Formula, Case, Method, Remark, min. Ru-Ru bond distance [Å], Upper end of the Ru–Ru bond-length range [Å], Substrate–adsorbate bond distance d(Ru–C) [Å], Substrate–adsorbate bond distance d(Ru–Co) [Å]
clean Ru(0001) surface, "surface Ru atom (bonded to 9 Ru, and to C and Co of the adsorbate; level with the adsorbate-free surface's top heavy atom) beside intact adsorbed Co(CO)3(NO), coverage 0.99 per nm²", r2SCAN+rVV10, "partly dissociated, with a bond stretched by over 18%", 2.59, 2.77, 2.04, 2.58